First-principles data

[r2SCAN+rVV10 with HSE06 band edges] trigonal Si₃N₄(101̄0) grown on tetragonal HfGeO₄(103): VBM of the film relative to the substrate = 1.54 eV, CBM of the film relative to the substrate = 1.44 eV
[r2SCAN+rVV10 with HSE06 band edges] tetragonal SnO(001) grown on orthorhombic BaTiO₃(010): VBM of the film relative to the substrate = 2.92 eV, CBM of the film relative to the substrate = -0.350 eV
[r2SCAN+rVV10 with HSE06 band edges] P42/mnm MgF2(110) on I41/a SrAu2O4(112): VBM of the film relative to the substrate = -3.34 eV, CBM of the film relative to the substrate = 3.16 eV
[r2SCAN+rVV10 with HSE06 band edges] cubic KNiF₃(110) grown on cubic GaAs(110), fit 2: VBM of the film relative to the substrate = -4.24 eV, CBM of the film relative to the substrate = 0.697 eV
[r2SCAN+rVV10 with HSE06 band edges] tetragonal CaWO₄(112) grown on monoclinic Ta₂O₅(111): VBM of the film relative to the substrate = -1.09 eV, CBM of the film relative to the substrate = -0.195 eV
[r2SCAN+rVV10 with HSE06 band edges] tetragonal InGaP₂(100) [zincblende (110)] grown on tetragonal LaOBr(001): VBM of the film relative to the substrate = 2.42 eV, CBM of the film relative to the substrate = -0.825 eV
[r2SCAN+rVV10 with HSE06 band edges] orthorhombic Ca₂Ge(100) grown on orthorhombic OsSb₂(110): VBM of the film relative to the substrate = 0.606 eV, CBM of the film relative to the substrate = 0.415 eV
[r2SCAN+rVV10 with HSE06 band edges] trigonal BaMg₂Bi₂(0001) grown on hexagonal CdSe(101̄0): VBM of the film relative to the substrate = 1.40 eV, CBM of the film relative to the substrate = 0.515 eV
[r2SCAN+rVV10 with HSE06 band edges] tetragonal AlInAs₂(001) [zincblende (100)] grown on tetragonal ZnF₂(100): VBM of the film relative to the substrate = 5.31 eV, CBM of the film relative to the substrate = 0.552 eV
[r2SCAN+rVV10 with HSE06 band edges] tetragonal CdSnAs₂(101) grown on cubic KHgF₃(110): VBM of the film relative to the substrate = 1.37 eV
[r2SCAN+rVV10 with HSE06 band edges] Fm-3m K2O(111) on R-3m Sb2Te3(0001): VBM of the film relative to the substrate = -0.0319 eV, CBM of the film relative to the substrate = 2.97 eV
[r2SCAN+rVV10 with HSE06 band edges] tetragonal CaO₂(001) grown on cubic Na₂Te(110): VBM of the film relative to the substrate = -1.55 eV, CBM of the film relative to the substrate = 0.843 eV
[r2SCAN+rVV10 with HSE06 band edges] cubic Na₂O(110) grown on cubic AgSbF₆(110): VBM of the film relative to the substrate = 1.96 eV, CBM of the film relative to the substrate = 2.22 eV
[r2SCAN+rVV10 with HSE06 band edges] orthorhombic GeSe(100) grown on tetragonal XeF₂(110): VBM of the film relative to the substrate = 2.96 eV, CBM of the film relative to the substrate = 0.411 eV
[r2SCAN+rVV10 with HSE06 band edges] tetragonal CaHBr(001) grown on cubic TiPtSn(100): VBM of the film relative to the substrate = -3.15 eV, CBM of the film relative to the substrate = 0.797 eV
[r2SCAN+rVV10 with HSE06 band edges] rhombohedral KNdTe₂(0001) grown on hexagonal MoTe₂(0001) (remark: 4f levels left out): VBM of the film relative to the substrate = 1.20 eV, CBM of the film relative to the substrate = 1.58 eV
[r2SCAN+rVV10 with HSE06 band edges] F-43m VFeSb(110) on Fd-3m Ge(100), fit 3: VBM of the film relative to the substrate = -0.765 eV, CBM of the film relative to the substrate = 0.00905 eV
[r2SCAN+rVV10 with HSE06 band edges] monoclinic Cu₂GeS₃(010) grown on cubic Cu₃VS₄(110): VBM of the film relative to the substrate = -0.0319 eV, CBM of the film relative to the substrate = -0.804 eV
[r2SCAN+rVV10 with HSE06 band edges] rhombohedral NaLuS₂(0001) grown on trigonal MgBr₂(0001): VBM of the film relative to the substrate = 4.33 eV, CBM of the film relative to the substrate = 2.11 eV
[r2SCAN+rVV10 with HSE06 band edges] cubic PtAs₂(100) grown on cubic PtP₂(100): VBM of the film relative to the substrate = 0.245 eV
[r2SCAN+rVV10 with HSE06 band edges] rhombohedral Sb₂Te₃(0001) grown on trigonal MgCl₂(0001): VBM of the film relative to the substrate = 4.30 eV, CBM of the film relative to the substrate = -2.49 eV
[r2SCAN+rVV10 with HSE06 band edges] cubic PbS(110) grown on trigonal SiO₂(011̄1): VBM of the film relative to the substrate = 3.98 eV, CBM of the film relative to the substrate = -3.44 eV
[r2SCAN+rVV10 with HSE06 band edges] orthorhombic AlInN₂(100) [wurtzite (11-20)] grown on cubic BaO(100): VBM of the film relative to the substrate = 1.57 eV, CBM of the film relative to the substrate = 0.861 eV
[r2SCAN+rVV10 with HSE06 band edges] trigonal SiO₂(101̄1) grown on orthorhombic CsCuO(100), fit 2: VBM of the film relative to the substrate = -5.19 eV, CBM of the film relative to the substrate = 0.487 eV